- Ge₂SiN₄ (space group Cc), neutral Si-site vacancy, 28-atom cell, from the pure elements: DFT (PBE) (remark: doubtful: it includes the strain energy of another functional's geometry) defect formation energy 9.74 eV
- Ag₅Pb₂O₆ (space group P3̄1m), neutral antisite Ag on the Pb sublattice, 26-atom cell, from the pure elements: PET-OMat-S (machine-learned potential) defect formation energy 2.81 eV
- Sr₂Co₂O₅ (space group P4/mmm), neutral Sr-site vacancy, 36-atom cell, from the pure elements: DFT (PBE) defect formation energy 6.04 eV
- SnGeSeTe (space group R3m), neutral Sn-site vacancy, 28-atom cell, from the pure elements: rev-vdW-DF2 (remark: doubtful: it includes the strain energy of another functional's geometry) defect formation energy 1.36 eV
- W2Mo2S3Se5 (space group P3m1), neutral Mo-on-W antisite (site 1 of 2), 36-atom cell, from the pure elements: PET-OMat-S (machine-learned potential) (remark: doubtful: it includes the strain energy of another functional's geometry) defect formation energy -0.29 eV
- Cu₂GaScO₄ (space group P3̄m1), neutral Sc-site vacancy, 32-atom cell, from the pure elements: DFT (PBEsol) defect formation energy 10.88 eV
- cubic strontium hafnate, neutral Hf-site vacancy, 40-atom cell, from the pure elements: DFT-LDA (remark: doubtful: it includes the strain energy of another functional's geometry) defect formation energy 17.61 eV
- TiSnS4 (space group P-3m1), neutral S vacancy (next to 3 Ti), 24-atom cell, from the pure elements: DFT-LDA (remark: doubtful: it includes the strain energy of another functional's geometry) defect formation energy 2.65 eV
- GeSi₄ (space group R3̄m), neutral Si-site vacancy (site 2 of 4), 30-atom cell, Ge-rich: PW91 (remark: doubtful: it includes the strain energy of another functional's geometry) defect formation energy 3.47 eV
- Ga₃AsN₂ (space group Cmc2₁), neutral interstitial Ga, 36-atom cell, from the pure elements: DFT-LDA (remark: doubtful: it includes the strain energy of another functional's geometry) defect formation energy 5.10 eV
- MgZnO₂ (space group Cm), neutral O-site vacancy (next to 1 Mg and 3 Zn), under -2% of biaxial strain in the (10-10) plane, 32-atom cell, from the pure elements: DFT (PBE) defect formation energy 4.04 eV
- ZrNbC2 (space group R-3m), neutral Nb-on-Zr antisite, 28-atom cell, from the pure elements: MACE-MPA-0 (machine-learned potential) defect formation energy 0.75 eV
- MgZn₃O₄ (space group R3m), neutral interstitial Zn, 32-atom cell, from the pure elements: PET-OMat-S (machine-learned potential) defect formation energy 3.96 eV
- zinc-blende ZnS (space group F-43m), neutral Zn vacancy, 32-atom cell, S-rich: DFT (PBE) (remark: doubtful: it includes the strain energy of another functional's geometry) defect formation energy 2.24 eV
- AuLiZn₂ (space group Fm3̄m), neutral antisite Au on the Zn sublattice, 32-atom cell, from the pure elements: DFT (PBE) defect formation energy 0.07 eV
- rutile-type ZrO2 (space group P42/mnm), neutral N interstitial, 24-atom cell, O-rich: DFT (PBEsol) (remark: doubtful: it includes the strain energy of another functional's geometry) defect formation energy 3.91 eV